{"compound": "cubic platinum", "space_group": "#225", "method": "LDA", "density of states N(E) averaged over approximately E_F ± 0.2 eV [states/eV per atom]": 1.753, "average band velocity magnitude at E_F [10⁵ m/s]": 4.415}
{"compound": "Mg2CuGeO4", "space_group": "Cm", "system": "+0.75% uniaxial strain along [001]", "method": "LDA", "density of states N(E) averaged over approximately E_F ± 0.2 eV [states/eV per atom]": 0.332}
{"compound": "rhombohedral yttrium sesquiselenide", "space_group": "#166", "method": "r²SCAN+rVV10", "remark": "doubtful: it includes the strain energy of another functional's geometry", "formation energy [eV per atom]": -2.12}
{"compound": "zinc blende SiGe", "space_group": "#216", "method": "GFN1-xTB (tight binding)", "volume per atom [A^3/atom]": 23.1}